LAK on r2SCAN geometries run on a-InGaZnO₄ at a low density of 5.53 g/cm³, O atom (bonded to 1 In and 3 Zn at 1.92 to 2.13 Å), no defects, quench #1 (remark: such values missed their lab check; a learned potential made the glass) finished: quadrupole coupling C_Q of ¹⁷O = -3.17 MHz